| formula | space group | system | method | remark | result |
|---|---|---|---|---|---|
| the reaction COH* → CO* + H* on Si-terminated Mo5Si3(110) | - | - | RPBE//rev-vdW-DF2 | - | activation barrier from the adsorbed reactant 1.11 eV |
| AlN (wurtzite), Sr content 4.17% and Ge content 4.17% of cation sites | - | no applied stress, one SQS realization with cell contents Al44Sr2Ge2N48 | r²SCAN+rVV10 | this method missed its lab check | optical permittivity perpendicular to c 4.37; optical permittivity along c 4.53 |
| Si(nPr)Cl3 adsorbed on dried amorphous SiO2, with strained, exposed Si and 1.4 free OH per nm² | - | molecularly adsorbed at 0.69 per nm² | r²SCAN+rVV10 | this method missed its lab check; one small patch, and a learned potential made the glass; the surface is metastable, as it has a lower form; at best metastable, as a reacted form is lower in r2SCAN+rVV10 | adsorption energy (negative if bound) -0.79 eV |
| lithium aluminide | No. 227 | Al randomly substituted for Li, concentration 12% on the lithium sublattice, 6.2 per 100 sites overall | GGA-PBEsol | a cell changed shape, which a film might not allow | density 1.88 g/cm³; volume change from the perfect crystal with as many sites (uncertain by 0.5 points or more) 1.1 % |
| Ag | Fm-3m | adsorbed atomic S on the (111) surface, unreconstructed, with the B step (close-packed, with a triangular microfacet), on the vicinal (332) surface with terraces 13.2 Å wide, one S per 8.6 Å of step, with S at the step, in an fcc hollow, bonded to 2 Ag of the step's edge and 1 Ag of the terrace | r²SCAN+rVV10 on rescaled PBEsol geometries | not checked against measurements | energy relative to its best terrace site -0.10 eV |
| gaseous GeMe(NH2)2⁺ | - | singlet, cation of: diamido(methyl)germanium | ωB97X-D3(BJ) | - | zero-point energy 2.445 eV |
| the reaction MoBr4* + B* → MoBr3* + BBr* on Mo(110) | - | - | harmonic transition-state theory on RPBE//rev-vdW-DF2 | only an estimate, as no saddle converged; a reactant or product has no intact minimum; further bonds break past the saddle | log10 of the forward rate constant in s⁻¹ (200 °C, per site at unit coverages) 3.2; log10 of the forward rate constant in s⁻¹ (300 °C, per site at unit coverages) 4.8; log10 of the forward rate constant in s⁻¹ (400 °C, per site at unit coverages) 6.0 |
| the gas-phase dissociative electron attachment e⁻ + Ta(NtBu)(NH2)3 → Ta(NtBu)(NH2)2⁻ + NH2 | - | - | PBE0-D3(BJ)//ωB97X-D3(BJ) | not checked against measurements | thermochemical threshold energy at 0 K 3.89 eV |
| wurtzite zinc oxide | No. 186 | germanium replacing zinc, chemical potentials referenced to the elemental phases | r²SCAN with HSE06 band edges | not checked against measurements | formation energy with Fermi level in mid gap -1.12 eV; most stable charge with Fermi level in mid gap 2 e |
| breakup of the free negative ion SiF2BrI⁻ into SiF2Br⁻ and I fragments | - | - | ωB97M-V//ωB97X-D3(BJ) | not checked against measurements | dissociation energy at 0 K 1.49 eV |
| surface reaction CH3NH_ads → CH2NH_ads + H_ads on CoSi(100), Co/Si termination | - | - | optB88-vdW//rev-vdW-DF2 | not checked against measurements | reaction energy (each species adsorbed separately) 0.40 eV |
| bare W(110) | - | reaction [C6H13S]* + Mo(CO)6 → [C6H13S]Mo(CO)5* + CO at a full inhibitor layer of hexanethiol (bound by HexSH → C6H13S* + ½ H2; 6.1 per nm²), 1.48 nm² cell | rev-vdW-DF2//r²SCAN+rVV10 | not checked against measurements | reaction energy (from the separated reactants to the adsorbed products) 2.15 eV |
| hydroxylated rutile SnO2(110), with 4.7 terminal OH and 4.7 bridging OH per nm², after replacing 9.3 OH per nm² by F | - | reaction OH(surface) + 1/2 F2(g) → F(surface) + 1/2 O2(g) + 1/2 H2(g), 1.29 nm^2 surface supercell | rev-vdW-DF2//r²SCAN+rVV10 | not checked against measurements; sensitive to the slab's thickness | mean reaction energy (from zero up to this coverage) -0.25 eV |
| gas-phase dissociative ionization e⁻ + GaMe(NMe2) → Ga(NMe2) + CH3⁺ + 2 e⁻ | - | - | B2GP-PLYP-D3(BJ)//ωB97X-D3(BJ) | not checked against measurements | thermochemical threshold energy at 0 K 10.84 eV |
| second intermediate in the aqueous cleavage of the Al-O bond of [Al(OH)3-OSi(OH)3]⁻ (a cluster model of a silicate of Al) by HF with H3O⁺ | - | 3 further explicit waters, etchant at 1 mol/L, its parts already together, a path on which the metal first binds the new group; at this point: with the bond whole and a new group other than water on the metal | B3LYP-D4/C-PCM | - | Al-O distance (bond to the leaving group) 1.955 Å; Al-F distance (new bond) 1.731 Å; angle between the new bond and the bond to the leaving group 91 degrees |
| YMgPd | P-62m | r2SCAN structure | LAK | - | product ρλ of resistivity and mean free path (constant mean free path, along a) 25.7 ×10⁻¹⁶ Ω m²; product ρλ of resistivity and mean free path (constant mean free path, along c) 10.1 ×10⁻¹⁶ Ω m²; product ρλ of resistivity and mean free path (constant mean free path, from the conductivity's mean over directions) 17.0 ×10⁻¹⁶ Ω m² |